DFT results

DFT-PBE predicts that orthorhombic HfNbO₄ (hafnium niobium oxide) (space group Pmn2₁) (at 2 GPa) has a lattice constant a of 3.103 Å, a lattice constant b of 9.725 Å, a lattice constant c of 4.884 Å, a density of 7.557 g/cm³, a mean distance to the nearest neighbour of 2.041 Å and a mean distance from the Nb site to its 6 nearest neighbours of 2.071 Å. DFT-PBE gives monoclinic Nb₅O₁₂ (niobium oxide) (space group C2) a lattice constant a of 11.50 Å, a lattice constant b of 7.962 Å, a lattice constant c of 6.619 Å, a density of 3.783 g/cm³, a mean distance to the nearest neighbour of 1.864 Å and a β of the conventional cell of 108.1 °. DFT-r2SCAN gives NbO2 (space group I41/amd) (-1% uniaxial strain along [110]) a lattice constant a of 4.006 Å, a lattice constant c of 8.809 Å, a density of 5.869 g/cm³, a mean distance to the nearest neighbour of 2.004 Å, a shortest distance from O to its first shell of neighbours of 2.004 Å and a longest distance from O to its first shell of neighbours of 2.153 Å. Measurements on unstrained NbO2 (I41/a) find a density of 5.9 g/cm³ (X-ray). DFT-PBEsol gives orthorhombic ordered Ta₀.₅Nb₀.₅P (space group Imm2) a lattice constant a of 3.307 Å, a lattice constant b of 3.320 Å, a lattice constant c of 11.30 Å, a density of 8.991 g/cm³ and a mean distance to the nearest neighbour of 2.514 Å. DFT-PBEsol predicts that orthorhombic MgPbO₂ (magnesium lead oxide) (space group Amm2) has a lattice constant a of 3.074 Å, a lattice constant b of 3.063 Å, a lattice constant c of 12.02 Å, a density of 7.735 g/cm³, a mean distance to the nearest neighbour of 2.149 Å and a shortest distance from O to its first shell of neighbours of 2.011 Å. PBE+U gives trigonal AgMnFeF₆ (silver manganese iron fluoride) (space group P321) a lattice constant a of 9.312 Å and a lattice constant c of 5.270 Å. PBE+D3(BJ) gives monoclinic ordered SnS₁.₂₅Se₀.₇₅ (space group Cm) (at 4 GPa) a lattice constant a of 23.10 Å, a lattice constant b of 3.677 Å, a lattice constant c of 6.354 Å, a density of 5.571 g/cm³ and a mean distance to the nearest neighbour of 2.595 Å. rev-vdW-DF2 gives trigonal ordered Sn₀.₇₅Si₀.₇₅Ge₀.₅C (space group P3m1) (-1.5% uniaxial strain along [1-100]) a lattice constant a of 3.321 Å, a lattice constant c of 20.68 Å, a density of 5.276 g/cm³, a mean distance to the nearest neighbour of 2.112 Å, a shortest distance from C to its first shell of neighbours of 1.881 Å and a longest distance from C to its first shell of neighbours of 2.176 Å.